Simulation summary

the 180° domain wall on (100) in polar orthorhombic (Pca21) HfO2, with the tetragonal pattern reversed and the polar layers shifted by half a cell by HSE06 on r2SCAN+rVV10 geometries (remark: not checked against measurements) → theoretical band gap (of a single domain, on the supercell's k-mesh) 6.10 eV, theoretical band gap (with the walls, on the supercell's k-mesh) 6.00 eV, valence band edge relative to a single domain's -0.01 eV, conduction band edge relative to a single domain's -0.12 eV
O-doped wurtzite AlN with O on 6.25% of anion sites and charge-compensating vacancies on 2.08% of cation sites, Al47N45O3 cell, film with (0001) orientation at +1% equibiaxial strain by r2SCAN+rVV10 → mean Born effective charge of Al (perpendicular to c) 2.53 e, mean Born effective charge of Al (along c) 2.69 e, mean Born effective charge of N (perpendicular to c) -2.51 e, mean Born effective charge of N (along c) -2.64 e, mean Born effective charge of O (perpendicular to c) -2.00 e, mean Born effective charge of O (along c) -2.55 e
exit-channel complex of the gas-phase InCl3 + Al(CH3)3 → In(CH3)Cl2 + Al(CH3)2Cl ligand exchange, S = 0 by ωB97X-D3(BJ) → entropy at 298 K and 1 bar relative to the separated reactants -165.0 J/(mol K), Cl-Al distance (additional bond between the two reactants) 2.30 Å, Cl-Al Mayer bond order (additional bond between the two reactants) 0.66, total Hirshfeld charge on the first reactant's atoms 0.02 e
Mg+Ta co-substituted HfO2 with the tetragonal P42/nmc structure (cation-site fractions: 6.25% Mg, 12.5% Ta), 0 GPa, Hf26Ta4Mg2O64 quasirandom supercell, single configuration by HSE06 (remark: not checked against measurements; the tetragonal cell is distorted, and is tetragonal only on average) → shortest edge of the pseudocubic cell 5.054 Å, middle edge of the pseudocubic cell 5.065 Å, longest edge of the pseudocubic cell 5.243 Å
β-Si3N4(0001) functionalized with NH2 at 6.0/nm² and NH at 6.0/nm², band of the symmetric N-H stretch of hydrogen-bonded NH2 bonded to Si (the higher in wavenumber of 2 such; 2 modes per cell) at the reacting site after the step N-MoF5* + NH3 → N-MoF4(NH2)* + HF (earlier: MoF6 binds at N-H and loses F as HF; one surface proton had also moved), 1.5 nm² surface cell by r2SCAN+rVV10 (remark: such values missed their lab check in r2SCAN+rVV10; the product may have lower forms) → harmonic wavenumber (intensity-weighted mean) 3524 cm-1, harmonic wavenumber with D in place of H 2552 cm-1
the reaction SiF3I* → SiF2I* + F* on Si-terminated CoSi2(111) by RPBE//rev-vdW-DF2 (remark: not checked against measurements) → reaction energy (each species adsorbed separately) -0.22 eV
reaction Ru(Me-amd)(CO)* → Ru(Me-amd)* + CO* on Ru/Si-terminated CsCl-type RuSi(110), Me-amd: N,N'-dimethylacetamidinate by RPBE//rev-vdW-DF2 (remark: this method puts whole depositions too far uphill) → reaction energy (each species adsorbed separately) 0.24 eV
Rh in Fm-3m, Mn on Rh's site by r2SCAN (remark: the same calculation in PBEsol missed its lab check) → relaxation volume 0.0 Å³, slope of the formation energy with tensile biaxial strain in the (111) plane -1 meV/%, slope of the formation energy with tensile strain under uniaxial stress along [100] 0 meV/%
α-cristobalite SiO2(101) with 4.9 Q3 silanols (single Si-OH) per nm², reaction O-H* + SiMe3(NMe2) + MeNH2 → O-SiMe3* + HNMe2 + MeNH2 (first ligand exchange), 1.63 nm² supercell by rev-vdW-DF2//r2SCAN+rVV10 (remark: not checked against measurements) → co-adsorption energy of both molecules before reaction (negative if bound) -1.72 eV, reaction energy (from the separated reactants to the separated products) -0.78 eV, reaction energy (from the separated reactants to the separated products, at the best site found) -0.94 eV, reaction energy (from the separated reactants to the adsorbed products, before desorption) -1.36 eV, desorption energy of both gaseous products 0.58 eV
wurtzite GaN, silicon-for-nitrogen substitution (Si_N), lowest-energy configuration for each charge state by r2SCAN (remark: not checked against measurements) → transition level above valence band (0/-1) 1.34 eV, pressure coefficient of the transition level's height above the valence band (0/-1) 8 meV/GPa, pressure coefficient of the transition level's depth below the conduction band (0/-1) 28 meV/GPa [lab value: GaN (P63mc): defect level above the valence band = 0.19 eV (for Si, acceptor, N site)]
Si(001) channel with Al-doped HfO2/SiO2 as gate dielectric, O atom (bonded to 2 Si at 1.60 to 1.67 Å with an angle of 137°; 3.2 Å from the defect's centre; 1.0 Å into the amorphous SiO2 from the Si/SiO2 interface at the channel's lower face) at a Si dangling bond (backed by three Si) (charge -1; 0.4 Å into the Si from the Si/SiO2 interface at the channel's lower face) in a stack by r2SCAN ΔSCF on HSE06 geometries (remark: atoms' shifts narrowly missed their lab check; one small model of the interface) → core-level O 1s binding-energy shift (relative to the same atom without the defect) -0.51 eV
gaseous RuCl2(OH)⁻, quintet, anion of: dichloro(hydroxo)ruthenium by ωB97X-D3(BJ) → shortest Ru-Cl distance (center to ligand) 2.359 Å, longest Ru-Cl distance (center to ligand) 2.385 Å, Ru-O distance 1.995 Å, Cl-Ru-Cl angle 121 degrees, smallest Cl-Ru-O angle 113 degrees, largest Cl-Ru-O angle 126 degrees